Within r²SCAN, a Cu atom occupying a Li lattice site (Cu_{Li}) in LiPd2 (Fd-3m) (substituted fraction x = 1/8) is found to have a substitution energy of 1.62 eV.
A sheet of AuInTe2 (Pccm) (1 layer) was studied in PBEsol+D4, where its E_f equals 0.08 eV per atom.
Within PET-OMAD-S (machine-learned potential), Cl substituting for Se (site 1 of 4) in TaSe2 (P-6m2) (1 in 24) (remark: doubtful: it includes the strain energy of another functional's geometry) is found to have a substitution energy of -0.75 eV.
Within PBEsol, FeCoNi3 (I4mm) (remark: without LO-TO splitting) is found to have a highest Γ-point phonon frequency of 290 cm-1.
Within TM, scheelite-type O4TmV is found to have a maximum spin magnetic moment on a single atom of 1.890 μ_B.
Within PET-OMAD-S (machine-learned potential), a (110)-oriented CaPZn surface (C2/m) (d_slab = 14.9 Å) is found to have an E_surf of 1.01 J/m2.
Within HISS, Co3CrTa2 (R-3m) is found to have an electronic density of states near the Fermi level (within about 0.4 eV) of 0.453 states/eV per atom.
Within PBEsol, a Zn atom occupying an Al lattice site (Zn_{Al}) (site 1 of 2) in Al3O2Sc9 (P-3m1) (substituted fraction x = 1/6) is found to have a substitution energy of 0.37 eV.
A Ge atom occupying a P lattice site (Ge_{P}) (site 3 of 5) in Al5AsGaP5 (Pm) (substituted fraction x = 1/10) was studied in HSE06, where its calculated widest DOS gap near the Fermi level EF equals 1.045 eV and its calculated HOMO-LUMO energy gap ΔEHL equals 0.000 eV.
Within LDA, La substituting for Y in YGa3 (Pm-3m) (1 in 8) (remark: doubtful) is found to have an electronic density of states near the Fermi level (within about 0.4 eV) of 0.367 states/eV per atom.
A Ga atom occupying a Mn lattice site (Ga_{Mn}) (next to 4 Co and 4 Mn) in AlCoMn2 (F-43m) (substituted fraction x = 1/16) was studied in vdW-DF-C09 (remark: doubtful: the moment doesn't fit the electron count, so bands are partly filled on this k-mesh), where its net spin magnetization integrated over the cell equals 51.85 μ_B and its maximum spin magnetic moment on a single atom equals 2.994 μ_B.
Within r²SCAN+D3(BJ)+SOC, a (010)-oriented Hf2N surface (Pnnm) (d_slab = 13.6 Å) is found to have an electronic density of states near the Fermi level (within about 0.2 eV) of 0.583 states/eV per atom.
NbMoS2Se2 (Pmm2) was studied in r²SCAN+D3(BJ), where its cell length a equals 3.321 Å, its cell length b equals 12.51 Å and its lattice constant c equals 5.748 Å.
A N atom occupying an O lattice site (N_{O}) (next to 2 Mg) in Ac2MgO4 (I4/mmm) (substituted fraction x = 1/20) was studied in HISS, where its calculated widest DOS gap near the Fermi level EF equals 3.325 eV, its calculated HOMO-LUMO energy gap ΔEHL equals 3.325 eV, its net spin magnetization integrated over the cell equals 1 μ_B and its maximum spin magnetic moment on a single atom equals 0.693 μ_B.
GaSc3Zn2 (P-3m1) was studied in PET-MAD-S 1.6 (machine-learned potential), where its minimum optical phonon frequency ω_min at the Γ point (imaginary modes negative) equals 84.15 cm-1.
Neutral antisite Cd on the Sn sublattice (Cd_{Sn}) in Cd3SnTe4 (I-42m) (32-atom simulation cell) was studied in r²SCAN, where its average displacement of first-nearest-neighbor atoms away from the defect site equals -0.200 Å and its largest atomic shift in the host crystal equals 0.205 Å.
a (100)-oriented CoFe3Mn surface (Imm2) (d_slab = 4.8 Å) was studied in HSE06, where its calculated Eg equals 0.00 eV.
Within r²SCAN, a (010)-oriented CoHf2Sn surface (P2_1/m) (d_slab = 3.6 Å) is found to have an E_surf of 1.74 J/m2.
A S atom occupying an I lattice site (S_{I}) (4-fold site) in monoclinic EuI2 (substituted fraction x = 1/16) was studied in PBEsol, where its net spin magnetization integrated over the cell equals 55 μ_B and its maximum spin magnetic moment on a single atom equals 6.867 μ_B.
Within r²SCAN+rVV10, a (010)-oriented Cu2Rb2S4Zr surface (C2/m) (d_slab = 3.8 Å) is found to have an E_surf of 0.40 J/m2.
Within MACE-MPA-0 (machine-learned potential), a Nb atom occupying a Sb lattice site (Nb_{Sb}) in Cu3S4Sb (Pmn2_1) (substituted fraction x = 1/4) is found to have a substitution energy of -2.47 eV.
Within r²SCAN, a Ga atom occupying a Cd lattice site (Ga_{Cd}) in CdHg3STe3 (R3m) (substituted fraction x = 1/4) is found to have a substitution energy of 0.67 eV.
Within GAM, the (100) surface of NbPt (Pmma) (4.6 Å film) is found to have an electronic density of states near the Fermi level (within about 0.2 eV) of 1.469 states/eV per atom.
Within r²SCAN, ZrPS (C2/m) is found to have a cell length a of 6.072 Å, a cell length b of 12.40 Å and a lattice constant c of 3.577 Å.